Computed values

Q: What does r2SCAN+U+rVV10 give for CoMoF7 (P21/c)?
A: The largest atom-resolved magnetic moment is 2.59 μ_B, the magnetization is 0.00 T and the FM stabilisation energy against the most favourable competing order is -14 meV per magnetic atom.

Task: estimate the r2SCAN+rVV10 result for VNi3P3 (Cm) (remark: the magnetic order is undecided).
Answer: largest atom-resolved magnetic moment 0.41 μ_B, magnetization 0.00 T, absolute value of the spin polarization at EF 0.00 % and FM stabilisation energy against the most favourable competing order -1 meV per magnetic atom

Task: estimate the r2SCAN result for YCo4Cu (P-6m2).
Answer: largest atom-resolved magnetic moment 1.78 μ_B, magnetization 0.83 T, absolute value of the spin polarization at EF 65 % and FM stabilisation energy against the most favourable competing order 59 meV per magnetic atom

Q: What does r2SCAN give for Mn7C (Cmcm)?
A: The largest atom-resolved magnetic moment is 3.52 μ_B, the magnetization is 0.00 T, the absolute value of the spin polarization at EF is 0.00 % and the FM stabilisation energy against the most favourable competing order is -206 meV per magnetic atom.

Task: estimate the r2SCAN+U result for Li2Ni5MnO8 (P42/mmc).
Answer: largest atom-resolved magnetic moment 2.70 μ_B, magnetization 0.00 T and FM stabilisation energy against the most favourable competing order -93 meV per magnetic atom

Q: What does r2SCAN give for Na3Os5Pb2 (P-3m1) (remark: the magnetic order is undecided)?
A: The largest atom-resolved magnetic moment is 0.16 μ_B, the magnetization is 0.00 T, the absolute value of the spin polarization at EF is 0.00 % and the FM stabilisation energy against the most favourable competing order is -2 meV per magnetic atom.

Q: What does PBEsol give for LaFe5P3 (Cmcm)?
A: The largest atom-resolved magnetic moment is 2.06 μ_B, the magnetization is 0.00 T, the absolute value of the spin polarization at EF is 0.00 % and the FM stabilisation energy against the most favourable competing order is -19 meV per magnetic atom.

Task: estimate the r2SCAN result for MnCo2Rh (F-43m).
Answer: largest atom-resolved magnetic moment 3.69 μ_B, magnetization 2.00 T, absolute value of the spin polarization at EF 68 % and FM stabilisation energy against the most favourable competing order 111 meV per magnetic atom